Simulation summary

titanium tungsten nitride (TiW3N4) [Pm-3m], (100) surface by r2SCAN (remark: perhaps lowered by a distortion) → specific surface energy 0.4 J m-2
ThNiAs2 [P4/nmm], (111) surface by r2SCAN → specific surface energy 1.1 J m-2
scandium iron silicide (ScFe2Si2) [Pbcm], (001) surface by r2SCAN → specific surface energy 1.9 J m-2
chalcopyrite MgGeAs2 (116) by r2SCAN+rVV10 → specific surface energy 0.8 J m-2